Simulation summary

| formula | case | functional | remark | result |
|---|---|---|---|---|
| glassy InGaZnO4 | O atom (bonded to 1 Ga and 2 Zn; 3.46 Å from the defect) at an O vacancy holding one H (charge +1; as H on metal; the missing O was bonded to 1 In, 1 Ga and 1 Zn; nearest metals Zn at 1.9 Å, Ga at 2.0 Å, In at 2.2 Å, Ga at 2.6 Å and Ga at 2.9 Å) | LAK on r²SCAN geometries | such values missed their lab check; a learned potential made the glass; the sign means little, as η is near 1 | ¹⁷O NMR quadrupolar coupling parameter C_Q -3.23 MHz |
| a-InGaZnO (In:Ga:Zn = 5:1:3) | O atom (bonded to 2 In and 1 Ga; to 3 In and 1 Ga without the defect; 3.63 Å from the defect) at interstitial H (charge -1; as a hydroxyl; nearest metals Zn at 2.6 Å, In at 2.8 Å, In at 2.9 Å, In at 3.1 Å and In at 3.1 Å) | HSE06 on r²SCAN geometries | such values missed their lab check; a learned potential made the glass; metals trap two of the electrons, and in HSE06 such forms are almost never as stable as charge +1; includes a lasting rearrangement of the glass | ¹⁷O NMR quadrupolar coupling parameter C_Q -4.84 MHz |
| amorphous In-Ga-O with In:Ga = 1:1 | O atom (bonded to 2 In and 1 Ga at 1.87 to 2.09 Å), defect-free quenched configuration #3 | r²SCAN with semicore states | such values missed their lab check; a learned potential made the glass | ¹⁷O NMR quadrupolar coupling parameter C_Q 3.12 MHz |
| a-InGaZnO (In:Ga:Zn = 2:1:1) | O atom (bonded to 3 In; 3.49 Å from the defect) at an O vacancy (charge 0; the missing O was bonded to 2 In and 1 Ga; nearest metals In at 1.6 Å, In at 1.8 Å, In at 2.7 Å, Ga at 2.8 Å and Ga at 3.4 Å) | DFT-r2SCAN | such values missed their lab check; a learned potential made the glass | ¹⁷O NMR quadrupolar coupling parameter C_Q 4.28 MHz; quadrupolar asymmetry parameter η_Q 0.29 |
| amorphous In-Ga oxide (In:Ga = 3:1) | O atom (bonded to 2 In and 1 Ga; 3.94 Å from the defect) at an O vacancy (charge 0; the missing O was bonded to 3 In; nearest metals In at 1.8 Å, In at 2.2 Å, In at 2.3 Å, In at 2.8 Å and Ga at 3.8 Å) | HSE06 on r²SCAN geometries | such values missed their lab check; a learned potential made the glass | ¹⁷O NMR quadrupolar coupling parameter C_Q 5.08 MHz |
| amorphous In-Zn-O with In:Zn = 1:1 | O atom (bonded to 2 In and 1 Zn; 3.21 Å from the defect) at an O vacancy (charge 0; the missing O was bonded to 3 In; nearest metals In at 1.8 Å, In at 1.9 Å, In at 2.7 Å, Zn at 3.0 Å and Zn at 3.3 Å) | HSE06 on r²SCAN geometries | such values missed their lab check; a learned potential made the glass | ¹⁷O NMR quadrupolar coupling parameter C_Q 3.99 MHz |
| amorphous In-Ga-Zn oxide (In:Ga:Zn = 2:1:3) | O atom (bonded to 1 Ga and 3 Zn; 3.42 Å from the defect) at an O vacancy (charge 0; the missing O was bonded to 1 In and 2 Zn; nearest metals In at 1.2 Å, Zn at 2.3 Å, Zn at 2.4 Å, In at 3.0 Å and Zn at 3.1 Å) | HSE06 on r²SCAN geometries | such values missed their lab check; a learned potential made the glass; includes a lasting rearrangement of the glass | ¹⁷O NMR quadrupolar coupling parameter C_Q 3.70 MHz |
| amorphous In-Ga-Zn oxide (In:Ga:Zn = 10:1:1) | O atom (bonded to 3 In; 2.77 Å from the defect) at an O vacancy holding one H (charge -1; as H on metal; the missing O was bonded to 3 In; nearest metals In at 2.1 Å, In at 2.2 Å, In at 2.4 Å, Ga at 2.9 Å and In at 3.5 Å) | DFT-r2SCAN | such values missed their lab check; a learned potential made the glass; it may ionize in a larger cell; metals trap two of the electrons, and in HSE06 such forms are almost never as stable as charge +1; includes a lasting rearrangement of the glass | ¹⁷O NMR quadrupolar coupling parameter C_Q 5.35 MHz; quadrupolar asymmetry parameter η_Q 0.26 |
| a-InGaZnO (In:Ga:Zn = 1:1:4) | O atom (bonded to 2 In and 1 Ga at 1.83 to 2.15 Å), defect-free quenched configuration #2 | r²SCAN with semicore states | such values missed their lab check; a learned potential made the glass | ¹⁷O NMR quadrupolar coupling parameter C_Q 4.18 MHz |
| a-InGaZnO (In:Ga:Zn = 4:1:1) | O atom (bonded to 2 In and 1 Zn; 3.97 Å from the defect) at interstitial H (charge -1; as H on metal; nearest metals In at 1.8 Å, Zn at 2.1 Å, In at 2.6 Å, Zn at 2.8 Å and In at 3.0 Å) | DFT-r2SCAN | such values missed their lab check; a learned potential made the glass; usually not the lowest form at this charge | ¹⁷O NMR quadrupolar coupling parameter C_Q 5.34 MHz; quadrupolar asymmetry parameter η_Q 0.15 |
| a-InGaZnO (In:Ga:Zn = 4:2:3) | O atom (bonded to 3 In and 1 Ga; 3.85 Å from the defect) at interstitial H (charge -1; as a hydroxyl; nearest metals Zn at 2.5 Å, Zn at 2.5 Å, In at 2.6 Å, In at 2.9 Å and In at 3.0 Å) | DFT-r2SCAN | such values missed their lab check; a learned potential made the glass; it may ionize in a larger cell; metals trap two of the electrons, and in HSE06 such forms are almost never as stable as charge +1 | ¹⁷O NMR quadrupolar coupling parameter C_Q 2.83 MHz; quadrupolar asymmetry parameter η_Q 0.85 |
| a-InGaZnO (In:Ga:Zn = 1:1:2) | O atom (bonded to 2 In and 1 Zn; to 2 In and 2 Zn without the defect; 2.60 Å from the defect) at interstitial H (charge -1; as a hydroxyl; nearest metals Zn at 2.3 Å, Zn at 2.4 Å, In at 2.5 Å, Zn at 2.8 Å and Zn at 3.1 Å) | DFT-r2SCAN | such values missed their lab check; a learned potential made the glass; metals trap two of the electrons, and in HSE06 such forms are almost never as stable as charge +1; the sign means little, as η is near 1 | ¹⁷O NMR quadrupolar coupling parameter C_Q 3.79 MHz; quadrupolar asymmetry parameter η_Q 0.99 |